Simulation summary

compound, symmetry, case, theory, remark, result
a 6-atom Re cluster on Rh(111), -, unreacted with the surface, RPBE, the same calculation in r2SCAN+rVV10 missed its lab check, energy of the heaped or upright form less the flat-lying form 0.51 eV
vitreous Nb2O5, -, "reaction Nb-O + CH3OH → Nb-OCH3 + H-O of one molecule with one Nb-O bond, at one 3.39 Å bond picked for a low transition state, with the attacked Nb bonded to 5 O, and the leaving O to 2 Nb at angles of 113° and 134° to the bond", r2SCAN+rVV10, not checked against measurements; a learned potential made the glass; other bonds change too; the search is unsure in glasses with a metal; counted from a lower form of the glass, energy of the molecule beside the bond before it reacts (relative to the free gas and the empty glass) -0.80 eV
reaction NiCp(NO)* → Ni(cyclo[CCHCHCHCH])(NO)* + H* on Ni/Si-terminated NiSi(111) precovered with 2.6 Si per nm², -, 1.16 nm² cell, rev-vdW-DF2, this method missed its lab check on clean surfaces' barriers; an adsorbed state may be short-lived, activation barrier from the adsorbed reactant 1.30 eV
cubic titanium(III) nitride, "Fm-3m, #225", "in shear on (111) along [11-2], other stresses relaxed", DFT-r2SCAN, past the first instability in r2SCAN, volume change (at 38.5% shear strain) 12.0 %; volume change (at 42% shear strain) 14.3 %; volume change (at 45.5% shear strain) 16.7 %; volume change (at 49% shear strain) 19.4 %; volume change (at 52.5% shear strain) 22.2 %
cleavage of NH3* into NH2* and H* on the (10-15) face of ruthenium predosed with 2.4 Me-amd per square nanometre, -, "1.69 nm² cell, Me-amd: N,N'-dimethylacetamidinate", harmonic transition-state theory on rev-vdW-DF2, this method missed its lab check on clean surfaces' barriers; any barrier to entering the layer is left out, "log10 of the reaction probability per collision from the gas (300 °C, if the layer doesn't block it) -3.4"
interstitial H near the interface of GeO2 on Ge(111), -, "1.2 Å into the amorphous GeO2 from interface 1, bonded to 1 O at charge +1, bonded to 1 O at charge -1", DFT-r2SCAN, one site in one model; shallow levels aren't counted, stable charge across the gap of Ge 1 e
a-InGaZnO (In:Ga:Zn = 3:2:1), -, "In atom (bonded to 5 O; 3.53 Å from the defect) at an O vacancy (charge +2; the missing O was bonded to 4 In; nearest metals In at 2.4 Å, In at 2.4 Å, In at 2.6 Å, In at 2.7 Å and Ga at 3.3 Å)", LAK on r2SCAN geometries, "such values missed their lab check, which had only other elements; a learned potential made the glass; includes a lasting rearrangement of the glass", quadrupole coupling C_Q of ¹¹⁵In -152 MHz
m-hafnium dioxide, -, "Ba–Zr complex (Ba(Hf)–Zr(Hf)), charge -1, spin 1/2, about C1 symmetry, nucleus: Hf with 7 O at 1.98 to 2.31 Å, 2.29 Å from the atom with the most spin", DFT-HSE06, this charge is never the stable one; the isotropic part lacks core polarization, principal ¹⁷⁷Hf hyperfine value (smallest in size) -18.9 MHz; principal ¹⁷⁷Hf hyperfine value (middle in size) -19.8 MHz; principal ¹⁷⁷Hf hyperfine value (largest in size) -21.3 MHz
surface reaction SiCl4(ads) → SiCl3(ads) + Cl(ads) on Co/Si-terminated CoSi(100) initially covered with CH2CHCH2 at 3.4 per nm², -, 1.17 nm² cell, harmonic transition-state theory on rev-vdW-DF2, "this method missed its lab check on clean surfaces' barriers; the layer rearranges into a higher form than its reference, and a lower one may exist; may be too fast, as any rise to the separated fragments isn't counted", "log10 of the forward rate constant in s⁻¹ (200 °C) 3.0; log10 of the forward rate constant in s⁻¹ (300 °C) 4.7; log10 of the forward rate constant in s⁻¹ (400 °C) 5.9; log10 of the reaction probability per collision from the gas (300 °C, if the layer doesn't block it) -8.2"
orthorhombic Al2Ti, "Cmmm, #65", "rearranged configuration of C initially on the Al site, begun on the 2b Al site, with the a axis shorter than b", DFT-r2SCAN, not checked against measurements; a host atom left its site as it relaxed, "formation energy relative to that of C's most stable site (extreme Al-rich limit, where a native defect costs no energy) 2.02 eV; formation energy relative to that of C's most stable site (extreme Ti-rich limit, where a native defect costs no energy) 1.25 eV; formation energy relative to that of C's most stable site (chemical potentials midway between their two extremes) 1.63 eV"
free-standing slab model of the anatase (I41/amd) TiO2 (101) surface containing 6 cation layers, -, "2×1 cell, bare, doped with 2 Dy for Ti and 1 O vacancy per 39 Å² cell, dopants in the second cation layer", one-shot HSE06 on r2SCAN+rVV10 orbitals and geometries, the same calculation in r2SCAN+rVV10 missed its lab check, segregation energy from the film's middle (negative if favorable) -0.201 eV per Dy
hydroxylated wurtzite ZnO(0001) (5.6 bridging OH/nm²), -, "N atom (in C4H12GaN2; bonded to 2 C and Ga) of the adsorbed product of the step O-H* + Ga(NMe2)3 → O-Ga(NMe2)2* + HNMe2, coverage 0.92 per nm²", HSE06 ΔSCF on r2SCAN+rVV10 geometries, not checked against measurements; the slab has an unscreened polarization field; the product may have lower forms, core-level N 1s binding-energy shift (relative to N bonded to 2 C and Ga in gaseous Ga(NMe2)3) -2.84 eV
unmodified RuO2 (110) surface, -, "ordered monolayer of the carboxylic acid C9H18O2 (R-COOH → RCOO* + H*, R = octyl, H* on a surface anion), 3.4 molecules per nm², 2 per cell", BEEF-vdW on rev-vdW-DF2 geometries, not checked against measurements; r2SCAN+rVV10's magnetism here may be an artefact, work function of the uncoated surface 5.79 eV
ZrO2 (bulk), P21/c, etch reaction ZrO2(s) + 4 CH3SH(g) → Zr(SCH3)4(g) + 2 H2O(g), HSE06-D3(BJ)//r2SCAN+rVV10, only r2SCAN+rVV10 has a lab check's verdict, overall reaction energy per atom removed 3.40 eV
gas-phase reaction BBr(OH)2 + H2O → B(OH)3 + HBr, -, -, CCSD(T)//ωB97X-D3(BJ), -, reaction enthalpy at 298 K -51.6 kJ/mol
α-cristobalite SiO2(101) with a single-silanol density of 4.9 nm⁻², -, "band of the O-H stretch of hydrogen-bonded OH bonded to Ge (the higher in wavenumber of 2 such; one mode per cell) at the reacting site before the step Ge-O-H* + Hf(NMe2)4 → Ge-O-Hf(NMe2)3* + HNMe2 (earlier: GeCl4 binds at O-H and loses Cl as HCl, then H2O replaces the grafted group's Cl with OH, releasing HCl (three times)), 1.6 nm² cell", r2SCAN+rVV10, such values missed their lab check in r2SCAN+rVV10, harmonic wavenumber 3511 cm-1; harmonic wavenumber with D in place of H 2559 cm-1
amorphous Al2O3 film on a monolayer of MoS2, -, "S on O's site (charge +2; 0.6 Å into the amorphous Al2O3 from the interface; nearest its centre are S at 0.0 Å, S at 2.0 Å and Al at 2.4 Å) in a stack", PBEsol on HSE06+D3(BJ) geometries, atoms' shifts narrowly missed their lab check; one small model of the interface; includes a wider rearrangement of the stack; atoms move off their sites, "initial-state S 2p binding-energy shift caused by the defect (one atom 2.0 Å from the defect's centre) 2.17 eV; initial-state Al 2p binding-energy shift caused by the defect (one atom 2.4 Å from the defect's centre) 1.31 eV; initial-state Al 2p binding-energy shift caused by the defect (one atom 2.9 Å from the defect's centre) 1.07 eV; initial-state O 1s binding-energy shift caused by the defect (one atom 3.1 Å from the defect's centre, the 3rd highest in value of 3 sorts there) 0.54 eV; initial-state O 1s binding-energy shift caused by the defect (one atom 3.1 Å from the defect's centre, the 2nd highest in value of 3 sorts there) 1.03 eV; initial-state O 1s binding-energy shift caused by the defect (one atom 3.1 Å from the defect's centre, the highest in value of 3 sorts there) 1.53 eV"
amorphous In-Zn oxide (In:Zn = 1:1), -, "O atom (bonded to 2 In and 2 Zn; 2.58 Å from the defect) at an O vacancy (charge +2; the missing O was bonded to 3 In and 1 Zn; nearest metals In at 2.0 Å, Zn at 2.2 Å, In at 2.4 Å, In at 2.5 Å and In at 3.5 Å)", LAK on r2SCAN geometries, such values missed their lab check; a learned potential made the glass, quadrupole coupling C_Q of ¹⁷O 2.54 MHz
the transition state of the gas-phase protolysis TaBr5 + H2O2 → Ta(OOH)Br4 + HBr, -, singlet path, ωB97X-D3(BJ), -, Ta-Br distance (breaking bond) 2.84 Å; Ta-Br Mayer bond order (breaking bond) 0.50; H-O distance (breaking bond) 1.44 Å; H-O Mayer bond order (breaking bond) 0.20; Ta-O distance (forming bond) 2.04 Å; Ta-O Mayer bond order (forming bond) 0.89
Ni in place of one Si atom 4.6 Å below the Si/Ti-terminated C54-TiSi2(131) surface, -, axes a < b < c, rev-vdW-DF2, this method missed its lab check on pure metals, "substitution energy (Ni taken from ferromagnetic solid Ni, Si returned to solid Si) 1.13 eV"
"Si0.5Ge0.5(100)-p(2×2) (clean, asymmetric-dimer model)", -, "surface Si atom (bonded to Si and 2 Ge, and to Cl of the adsorbate; 0.7 Å below the adsorbate-free surface's top heavy atom) beside intact adsorbed MoO2Cl2, coverage 0.82 per nm²", r2SCAN on r2SCAN+rVV10 geometries, "one random arrangement of the alloy; at best metastable, as a reacted form is lower", "Bader charge of Si (ground state) 0.40 e; Bader charge of Si (with the core hole, counting its charge) -0.36 e"
"Ni/Cu(100) (single adatom, 3% biaxial compression)", -, -, DFT-PBEsol, not checked against measurements, hopping diffusion barrier in the easiest direction 0.760 eV; barrier for exchange with a surface atom 1.049 eV
tetragonal GaAlSb2, "P-4m2, #115", "Bi-on-Ga substitution (Bi(Ga)), an ordered alloy", DFT-HSE06, "spin-orbit coupling matters here, and is left out; a charge may not be stable", transition level above valence band (+2/+1) 0.09 eV; transition level below conduction band (+2/+1) 1.00 eV
amorphous In-Zn-O with In:Zn = 5:1, -, "O atom (bonded to 4 In at 2.09 to 2.39 Å) (the lower in coupling of 2 such), defect-free, quenched sample 3", r2SCAN with semicore states, such values missed their lab check; a learned potential made the glass, quadrupole coupling C_Q of ¹⁷O -2.09 MHz
cubic strontium monoxide, "Fm-3m, #225", "decohesion between adjacent (100) planes, cut between atomic planes 2.58 Å apart, with Sr and O outermost on both sides", DFT-r2SCAN, on a k-mesh that may miss the band edges, theoretical band gap (at a rigid opening of 1.4 Å) 3.25 eV; theoretical band gap (at a rigid opening of 1.9 Å) 2.92 eV; theoretical band gap (at a rigid opening of 2.6 Å) 2.68 eV; theoretical band gap (at a rigid opening of 3.6 Å) 2.63 eV
F on O's site in amorphous In-Ga oxide (In:Ga = 1:2), -, mean over sites, DD-PBE0, a learned potential made the glass; not checked against measurements, "Fermi level, counted upwards from the conduction band minimum, at which the ion takes two electrons and parts into a neutral O vacancy and a distant ion (charge +1) 0.01 eV"
"Si(110), with one H on each top Si atom, after replacing 9.6 H per nm² by I", -, "removal of one surface atom as SiI(g), 1.25 nm² cell", HSE06//r2SCAN+rVV10, "not checked against measurements; a rebuilt layer, which a real surface needn't reach; an upper bound", "removal energy (at the easiest site found, with any ligands taken from the surface) 4.42 eV"
aqueous etching reaction in which HF acts with HCl to split the Si–N bond of Si(NH2)(OH)2-NHSiH3 (a model cluster for Si3N4), -, "3 further explicit waters, etchant at 1 mol/L, its parts already together, associative path", LC-ωPBE-D3(BJ)/SMD//B3LYP-D4, "this method missed its lab check; probably overstates the barrier, as another protonated group would leave first; rough, as its top isn't a saddle; ωB97M-V's Si-N barriers are far below those from measured etch rates", "Gibbs energy barrier at 25 °C (largest rise from the reactants or any minimum reached first) 26.6 kJ/mol; log10 of the Eyring rate per bond in s⁻¹ (25 °C, 1 mol/L of preassociated etchant) 8.1"
4H-carborundum, -, "Rh-on-Si substitution (Rh(Si)), 4H polytype, charge -2, spin 3/2, on the hexagonal site of Si, about C3v symmetry, nucleus: Si with 4 C at 1.82 to 1.91 Å, 3.09 Å from the atom with the most spin, mean of 3 alike", DFT-HSE06, the isotropic part lacks core polarization, isotropic ²⁹Si hyperfine coupling a -6.10 MHz; axial ²⁹Si hyperfine coupling b (A∥ = a + 2b) 0.36 MHz
diamond (carbon), -, "Ru on a lattice site (Ru(C)), charge -1, spin 1/2, about C3v symmetry, nucleus: C with 3 C at 1.49 to 1.50 Å and 1 Ru at 1.81 Å, 1.81 Å from the atom with the most spin", DFT-HSE06, -, isotropic ¹³C hyperfine coupling a 56.1 MHz; axial ¹³C hyperfine coupling b (A∥ = a + 2b) 27.6 MHz; net spin on the atom (in its Voronoi cell) 0.221 electrons; net s spin on the atom (in its PAW sphere) 0.012 electrons; net p spin on the atom (in its PAW sphere) 0.134 electrons
a-InGaZnO (In:Ga:Zn = 2:1:1), -, "In atom (with a share of the trapped electrons; neighbours O at 2.17, 2.21, 2.25 and 2.44 Å; nearest metal Ga at 3.18 Å; 4.09 Å from the defect) at interstitial H (charge -1; as a hydroxyl; nearest metals Ga at 2.2 Å, Zn at 2.3 Å, In at 2.4 Å, In at 3.0 Å and In at 3.0 Å)", LAK ΔSCF on r2SCAN geometries, "not checked against measurements; a learned potential made the glass; it may ionize in a larger cell; metals trap two of the electrons, and in HSE06 such forms are almost never as stable as charge +1; without the cell's charged background, about 0.2 eV higher per unit of positive charge", core-level In 3d binding-energy shift (relative to its element's mean in the defect-free film) -0.96 eV
SiO2/GaN(1-100), -, Si atom (bonded to 3 O at 1.59 to 1.85 Å and 1 Ga at 2.51 Å; 1.8 Å from the defect's centre; 0.9 Å into the amorphous SiO2 from the interface) at an N vacancy (charge +1; 0.6 Å into the GaN from the interface) in a stack, PBEsol ΔSCF on HSE06 geometries, atoms' shifts narrowly missed their lab check; one small model of the interface; atoms move off their sites; the frozen core made Si's shifts 12% too large in test molecules, core-level Si 2p binding-energy shift (relative to the same atom without the defect) 0.77 eV; initial-state part of the Si 2p shift (relative to the same atom without the defect) 1.33 eV; final-state (screening) part of the Si 2p shift (relative to the same atom without the defect) -0.56 eV